Calculated properties

formula & symmetry & functional & density of states within about 0.2 eV of the Fermi level [states/eV per atom] \\
\hline
RuC$_2$ & Pmmn, no. 59 & r²SCAN+rVV10 & 0.613 \\